Simulation summary

- Au2CaSr2 in P4/mbm: PBEsol lowest q = 0 optical phonon frequency ν_opt (minus sign if imaginary) 47.99 cm-1